## rhombohedral BaCu in R3̄m, #166, Y_Ba center, 1/14 substitution
r²SCAN+SOC results
remark: doubtful: it includes the strain energy of another functional's geometry
ΔE_sub: 0.17 eV

## rhombohedral Ti₃Ta₂Al₂C₃ in R3m, #160, Zn_Al center (next to 6 Al, 3 Ta and 3 Ti), 1/8 substitution
GGA-PBEsol results
ΔE_sub: 0.64 eV

## Sb3AsS6 in P21/m, Br substituting for S (site 3 of 6), 1 in 24
r²SCAN+D3(BJ) results
remark: doubtful
ΔE_sub: -0.44 eV

## monoclinic Y₂Rh₂In in C2/m, #12, La_Y center, 1/12 substitution
r²SCAN+SOC results
remark: doubtful: it includes the strain energy of another functional's geometry
ΔE_sub: 0.30 eV

## Cd8Se5Te3 in Pm, Sb substituting for Se (site 1 of 5), 1 in 10
GGA-PBEsol results
ΔE_sub: 2.05 eV

## tetragonal Sc₅Pt₄Ga in P4/mmm, #123, Al_Ga center, 1/4 substitution
PET-MAD-S 1.6 (machine-learned potential) results
ΔE_sub: 0.16 eV

## monoclinic Zr₂TaWC₄ in P2/m, #10, Mo_Ta center, 1/4 substitution
GGA-PBEsol results
ΔE_sub: 1.45 eV

## tetragonal HfZrAg in I4mm, #107, Na_Zr center, 1/9 substitution
r²SCAN results
ΔE_sub: 2.11 eV

## tetragonal SrPt₂GaAl in I4̄m2, #119, Ni_Pt center, 1/10 substitution
GGA-PBEsol results
ΔE_sub: 1.33 eV

## orthorhombic ordered In₀.₄Ga₀.₆Sb in F222, #22, S_Sb center (next to 4 Ga and 2 Sb), 1/15 substitution
AM05 results
remark: doubtful: it includes the strain energy of another functional's geometry
ΔE_sub: -0.40 eV

## orthorhombic ordered PbS₀.₇₅Se₀.₂₅ in Cmmm, #65, P_S center (site 3 of 3), 1/12 substitution
GGA-PBEsol results
ΔE_sub: 1.73 eV

## LaCrOSe2 in C2/m, Sn substituting for Cr (12-fold site), 1 in 6
MS-PBEl results
remark: doubtful: it includes the strain energy of another functional's geometry
ΔE_sub: 1.98 eV

## hexagonal Ta₂VN₃ in P6̄m2, #187, F_N center (next to 6 Ta), 1/12 substitution
optPBE-vdW results
remark: doubtful: it includes the strain energy of another functional's geometry
ΔE_sub: 2.50 eV

## monoclinic Ga₆AlP₂As₅ in Cm, #8, Si_P center (next to 1 Al and 3 Ga), 1/6 substitution
DFT-LDA results
remark: doubtful: it includes the strain energy of another functional's geometry
ΔE_sub: 1.68 eV

## CaB4O7 in Pmn21, Mg substituting for Ca, 1 in 4
GGA-PBEsol results
ΔE_sub: 2.26 eV

## rhombohedral Ta₂W₅ in R3̄m, #166, Hf_W center (next to 4 Ta and 4 W), 1/20 substitution
r²SCAN results
ΔE_sub: 0.77 eV

## In3Ga3S2Te4 in Cm, P substituting for S (site 1 of 2), 1 in 6
rVV10 results
remark: doubtful
ΔE_sub: 1.56 eV

## orthorhombic Ta₂NbWSe₈ in Pmm2, #25, Bi_Se center (next to 1 Ta and 2 W), 1/16 substitution
MACE-MPA-0 (machine-learned potential) results
remark: doubtful: it includes the strain energy of another functional's geometry
ΔE_sub: 1.80 eV

## cubic Mo₃Al₂C in P4₁32, #213, Na_Mo center, 1/12 substitution
r²SCAN results
ΔE_sub: 2.02 eV

## cubic NpN in Fm3̄m, #225, Hf_Np center, 1/16 substitution
DFT-LDA results
ΔE_sub: -2.17 eV

## triclinic Mg₃Zn₃S₂Te₄ in P1, #1, Bi_Mg center (next to 2 S and 2 Te), 1/9 substitution
r²SCAN+D3(BJ)-ATM results
remark: doubtful: it includes the strain energy of another functional's geometry
ΔE_sub: 3.41 eV

## Hg2Zn4S3Se3 in P1, Bi substituting for S (site 2 of 3), 1 in 6
PET-OMAD-S (machine-learned potential) results
ΔE_sub: 2.32 eV

## trigonal MgYZn in P31m, #157, Cd_Mg center, 1/9 substitution
GGA-PBEsol results
ΔE_sub: -0.39 eV

## TaCr2 in Fd-3m, Re substituting for Ta, 1 in 8
HSE results
remark: doubtful: it includes the strain energy of another functional's geometry
ΔE_sub: 0.90 eV